{"formula": "FeBe3", "sg": "Pm-3m", "xc": "PBE", "mean atomic volume [Å^3/atom]": 8.5}
{"formula": "monoclinic Ba3Ta5N10", "sg": "#12", "xc": "PBE", "mean atomic volume [Å^3/atom]": 15.4}
{"formula": "rhombohedral NiCu3Al7", "sg": "#160", "xc": "r2SCAN", "mean atomic volume [Å^3/atom]": 15.0}
{"formula": "orthorhombic SnTeO5", "sg": "#20", "xc": "r2SCAN", "mean atomic volume [Å^3/atom]": 11.5}
{"formula": "Ra2BaZrO5", "sg": "P4/mmm", "xc": "r2SCAN", "mean atomic volume [Å^3/atom]": 18.9}
{"formula": "orthorhombic Ba2CuSi", "sg": "#63", "xc": "r2SCAN", "mean atomic volume [Å^3/atom]": 28.3}
{"formula": "trigonal PdPbGe7As", "sg": "#156", "xc": "r²SCAN+rVV10", "mean atomic volume [Å^3/atom]": 22.8}
{"formula": "monoclinic Pb8Zn3F22", "sg": "#14", "xc": "r2SCAN", "mean atomic volume [Å^3/atom]": 14.8}